Calculated properties

formula  system  theory  remark  highest temperature of the ALD window (scanned from 50 to 400 °C) [°C]
Ru deposited on Ru(10-15) by thermal ALD, precursor Ru(cymene)(chd), first co-reactant O2, second co-reactant H2  doses: 10 Pa for 2 s then 100 Pa for 10 s then 100 Pa for 10 s, with 5 s purges, chd: 1,3-cyclohexadiene, cymene: p-cymene  a mean-field microkinetic model on r2SCAN+rVV10//rev-vdW-DF2 (worse than guessing on published processes)  this model missed its lab check; every site acts as a step edge in the model; the precursor already loosens a ligand as it lands; the model has no sink for the precursor's carbon, so any that stays limits growth; no sign that the precursor is stable; the window has gaps  400